Calculations on LaCu2BiO2Se2 (No. 35) (in the LaCu2BiO2Te2 lattice) with DFT (r2SCAN) yield a nearest-neighbor distance averaged over all atoms of 2.454 Å and an average nearest-neighbor distance at the 4-coordinate Se site of 2.571 Å.
Calculations on Sc3ZrRu4 (No. 12) with MACE-MPA-0 (machine-learned potential) yield a G_Hill of 67.48 GPa, a modulus of elasticity (Hill average) of 175.9 GPa, a VRH Poisson's ratio of 0.304, a longitudinal sound velocity v_l (polycrystalline) of 5.554 km/s, a polycrystalline shear wave velocity of 2.949 km/s and a Debye temperature (elastic) of 382.6 K.
With DFT (r2SCAN), we obtain for Al4ZrTi2O12 (No. 148) (+3% [11-20] uniaxial strain, lateral dimensions fixed) (remark: doubtful) a hole effective mass m_h* harmonically averaged over directions of 1.413 mₑ.
With vdW-DF-cx, we obtain for Nb2PtAg3 (No. 25) (remark: doubtful: it includes the strain energy of another functional's geometry) a heat of formation of -0.01 eV per atom.
With rVV10, we obtain for C6H4BrNO (No. 4) (under 1 GPa pressure) a lowest ω_opt(Γ) (< 0 if imaginary) of 45.85 cm-1.
With hybrid DFT (HSE06), we obtain for Ga2Se2Te (No. 109) (remark: doubtful) an effective mass of electrons of 0.39 mₑ.
Calculations on C6H6AlIO2 (No. 2) with AK13 (remark: doubtful) yield a hole effective mass m_h* harmonically averaged over directions of 5.777 mₑ.
Calculations on C12H14MnN4O14 (P-1) (at 0.5 GPa) with LDA+U yield a total magnetic moment per atom of 0.11 μ_B/atom.
Calculations on CaSiN2 (I-42d) with hybrid DFT (HSE06) yield a heat of formation of -1.33 eV per atom.
Calculations on AlSiSb (No. 164) with DFT-PBEsol yield a N(E) within ~0.2 eV of E_F of 0.053 states/eV per atom.
Calculations on YIn2AlP4 (No. 139) with PET-MAD-S 1.6 (machine-learned potential) yield a lowest ω_opt(Γ) (< 0 if imaginary) of -180.4 cm-1.
With AM05, we obtain for rocksalt CdTe (No. 225) ((110) in-plane biaxial strain of +1.5%, no out-of-plane cell relaxation) a N(E) within ~0.2 eV of E_F of 0.496 states/eV per atom, a Fermi velocity averaged over the Fermi surface of 5.697 10⁵ m/s, an elastic strain energy of 4.261 meV/atom and a ⟨σ_∥⟩ (tension positive) of 1.643 GPa.
Calculations on Sr6In2O (No. 225) (+1% uniaxial deformation along [111]) with DFT (r2SCAN) yield a N(E) within ~0.2 eV of E_F of 1.123 states/eV per atom, an elastic strain energy of 0.552 meV/atom and a longitudinal stress in uniaxial tension (+) or compression (−) of 0.540 GPa.
With PET-MAD-S 1.6 (machine-learned potential), we obtain for SrZrN2 (No. 122) a heat of formation of -1.51 eV per atom.
With hybrid DFT (HSE06), we obtain for Cu3Al5 (No. 47) a N(E) within ~0.2 eV of E_F of 0.298 states/eV per atom.
With DFT (LDA), we obtain for Al4NSb3 (No. 38) (under 4 GPa pressure) a N(E) within ~0.2 eV of E_F of 0.213 states/eV per atom.